oxygen vacancy with incorporated nitrogen near the interface between amorphous Al2O3 and the amorphous InGaZnO4 beneath it, 6.4 angstroms inside the InGaZnO4 (amorphous) from interface 1 / HSE06 (remark: one site in one model; one charge is only metastable; the glass itself may hold the carrier; includes a wider rearrangement of the stack; its depth differs with its charge; this method missed its lab check) / thermodynamic transition level ε(+1/0) relative to the valence band maximum of amorphous InGaZnO4: 2.98 eV
an O vacancy with added N near the interface of amorphous SiO2 on amorphous InGaZnO4 (model 2), 5.7 Å into the amorphous SiO2 from interface 1 / TASK (remark: one site in one model; one charge is only metastable; the same calculation in HSE06 missed its lab check) / thermodynamic transition level ε(+1/0) relative to the valence band maximum of amorphous InGaZnO4: -0.39 eV